DFT results

- HfZrBr4Cl4 (P2, #3): LDA (remark: doubtful: it includes the strain energy of another functional's geometry) formation energy from the elements -1.87 eV per atom
- ilmenite sodium antimonate (R-3, #148), (11-20) slab, 5.3 Å film: PBEsol (remark: doubtful: the cells may differ in a second way, such as a distortion that only some of them made, so their differences needn't come from the stated change) calculated E_g (direct) 2.252 eV; vs measured: bulk NaSbO3 (ilmenite, R-3): band gap 3.6 eV
- Al3Ag (Pm-3m, #221), (111) slab, 9.3 Å film: revPBE (remark: doubtful: it includes the strain energy of another functional's geometry) surface formation energy 0.43 J/m^2
- Sn2Ge2Se3Te (Pm, #6), two-dimensional (2D) nanosheet, 1 layer: PBEsol (remark: doubtful) CBM depth below vacuum 3.70 eV
- Pb3SiC2 (P3m1, #156), two-dimensional (2D) nanosheet, 1 layer: LDA (remark: doubtful: it includes the strain energy of another functional's geometry) formation energy from the elements 0.85 eV per atom
- PtCuAl4 (I422), (100) surface, 6.1 Å film: PBE average nearest-neighbor distance 2.518 Å, vertical distance between the film's topmost and bottommost nuclei 4.899 Å, minimum distance between any two atoms 2.503 Å
- TaNbN2 (P-6m2), (11-20) surface, 5.8 Å film: LDA surface formation energy 3.47 J/m^2
- titanium monosilicide (TiSi) (Cmmm, #65), neutral Si_Ti, 32-atom cell: PBE mean outward NN displacement Δr around the defect -0.012 Å, maximum displacement of a host atom from its unrelaxed position 0.206 Å
- Co2IrPtNi4Si8 (Pm): GFN1-xTB (tight binding) (remark: doubtful: it relaxed to a cell whose proportions differ from the given one's by over 8%) transverse acoustic velocity v_T in polycrystalline form 2.635 km s⁻¹, θ_D from the mean sound velocity 365.7 K
- ordered CdS0.875Se0.125 (Cmmm, #65), As_S (site 2 of 3), 1 in 14: PBEsol (remark: doubtful: the moment doesn't fit the electron count, so bands are partly filled on this k-mesh) net spin magnetisation per cell 0.638 Bohr magnetons, maximum site-projected spin moment 0.123 Bohr magnetons
- WSSe (P-3m1), sheet, 2 layers: PBE+D3(BJ) CBM depth below vacuum 3.39 eV
- rhombohedral SbI3 (R-3), Pb substituting for Sb, under -0.5% of biaxial strain in the (0001) plane, 1 in 8: PBE+D3(BJ) calculated largest E_g near the Fermi energy 2.072 eV, calculated energy of the lowest unoccupied state relative to the highest occupied state 0.000 eV; vs measured: undoped SbI3 (R-3): band gap 2.2 eV